{"formula": "unsupported (111) nanosheet comprising 5 cationic layers of m-HfO2 (P21/c)", "case": "at -1.5% biaxial strain, bare", "xc": "r2SCAN+rVV10", "remark": "not checked against measurements", "mean cation–O bond length for 2-coordinate O at the surface [Å]": 1.99, "average Bader charge of 2-fold coordinated surface O [e]": -1.26, "mean cation–O bond length for 3-coordinate O at the surface [Å]": 2.13, "average Bader charge of 3-fold coordinated surface O [e]": -1.33, "mean cation–O bond length for 4-coordinate O at the surface [Å]": 2.19, "average Bader charge of 4-fold coordinated surface O [e]": -1.34}
{"formula": "a free-standing (100) film of 6 cation layers cut from antipolar orthorhombic (Pbca) Hf0.5Zr0.5O2", "case": "indexed on a 10.0 × 5.2 × 5.1 Å cell, Hf and Zr in alternate planes, bare", "xc": "r2SCAN+rVV10", "remark": "not checked against measurements", "mean cation–O bond length for 2-coordinate O at the surface [Å]": 1.98, "average Bader charge of 2-fold coordinated surface O [e]": -1.23, "mean cation–O bond length for 4-coordinate O at the surface [Å]": 2.22, "average Bader charge of 4-fold coordinated surface O [e]": -1.37}
{"formula": "a free-standing (001) film of 6 cation layers cut from tetragonal (P42/nmc) ZrO2", "case": "indexed on a 3.6 × 3.6 × 5.2 Å cell, at +1.5% biaxial strain, bare", "xc": "r2SCAN+rVV10", "remark": "not checked against measurements; it may have no barrier to the lower form; only metastable", "mean cation–O bond length for 2-coordinate O at the surface [Å]": 2.03, "average Bader charge of 2-fold coordinated surface O [e]": -1.27, "mean cation–O bond length for 3-coordinate O at the surface [Å]": 2.11, "average Bader charge of 3-fold coordinated surface O [e]": -1.33}